Simulation summary

formula; space group; method; atomisation energy per atom calculated with AFQMC [eV per atom]; ratio of the correlation contribution to the total cohesive energy [%]; measured
orthorhombic MgScZrN3; Imm2; AFQMC on cohesion (with the RPA's size correction); 6.15; 40; -
tetragonal CuGa2PN4; I-42m; AFQMC on cohesion (with the RPA's size correction); 4.57; 50; -
3C-SiC; F-43m; AFQMC on cohesion (with the RPA's size correction); 6.47; 31; cohesive energy 6.15 eV per atom (zincblende)
tetragonal Li4CaSeI4; I4/mmm; AFQMC on cohesion (with the RPA's size correction); 3.25; 30; -
rhombohedral ZnScGaZrN4; R3m; AFQMC on cohesion (with the RPA's size correction); 5.48; 43; -
monoclinic B5O3N3; Cc; AFQMC on cohesion (with the RPA's size correction); 6.68; 26; -
rhombohedral Ca3As2; R-3c; AFQMC on cohesion (with the RPA's size correction); 3.53; 37; -
orthorhombic Li5InO4; Pmmn; AFQMC on cohesion (with the RPA's size correction); 4.11; 38; -
tetragonal Be4SiO3N2; I-4m2; AFQMC on cohesion (with the RPA's size correction); 6.02; 27; -
SrSiAs2; I-42d; AFQMC on cohesion (with the RPA's size correction); 3.77; 46; -
tetragonal BeAl2SiP4; I-4; AFQMC on cohesion (with the RPA's size correction); 4.28; 39; -
delafossite AgAlO2; R-3m; AFQMC on cohesion (with the RPA's size correction); 5.17; 39; -